Calculated properties

## InAlGaAs<sub>3</sub> (Cm)
GGA-PBE results
formation enthalpy: -0.33 eV per atom

## Fe<sub>4</sub>GeSi<sub>3</sub> (R3)
SCAN results
remark: doubtful: it includes the strain energy of another functional's geometry
formation enthalpy: -0.28 eV per atom

## RuNiAl<sub>2</sub> (P4/mmm)
SevenNet-l3i5 (machine-learned potential) results
formation enthalpy: -0.65 eV per atom

## Al<sub>2</sub>InN<sub>3</sub> (P-3m1)
MACE-MPA-0 (machine-learned potential) results
formation enthalpy: -0.65 eV per atom